monoclinic ZrO₂ (P2₁/c, no. 14), Mo_{Zr} defect, charge +1, spin 1/2, about C1 symmetry, nucleus: Zr with 7 O at 2.05 to 2.27 Å, 3.43 Å from the atom with the most spin / DD-PBE0 on HSE06 geometries (remark: hardly checked against measurements for such a metal; the isotropic part is numerically unsure by about 3 MHz; the isotropic part lacks core polarization) / a_iso(⁹¹Zr): -15.9 MHz
ZrHfO₄ (Pc, no. 7), (Y_{Hf} + La_{Zr}) complex, polar orthorhombic phase, Hf and Zr in alternate (001) planes, charge -1, spin 1/2, about C1 symmetry, nucleus: Zr with 7 O at 2.03 to 2.31 Å, 2.13 Å from the atom with the most spin / PBEsol on HSE06 geometries (remark: this charge is never the stable one; the isotropic part is numerically unsure by about 3 MHz; the isotropic part lacks core polarization) / a_iso(⁹¹Zr): 11.2 MHz
AlN, (Zr_{Al} + Ge_{Al}) complex, charge +1, spin 1/2, about Cs symmetry, nucleus: Zr with 5 N at 2.04 to 2.71 Å, part of the defect and with the most spin / hybrid DFT (HSE06) (remark: hardly checked against measurements for such a metal; this charge is never the stable one; much of the isotropic part may be the PAW potential's error; the isotropic part is numerically unsure by about 3 MHz; the orbital term is left out, and may be large; the isotropic part lacks core polarization) / a_iso(⁹¹Zr): 76.2 MHz
ZrSiO4 (I41/amd), Al on Si's site, charge 0, spin 1/2, about Cs symmetry, nucleus: Zr with 8 O at 2.10 to 2.36 Å, 2.36 Å from the atom with the most spin / PBEsol on HSE06 geometries (remark: a lower, rearranged state exists; the isotropic part is numerically unsure by about 3 MHz; the isotropic part lacks core polarization) / a_iso(⁹¹Zr): 4.00 MHz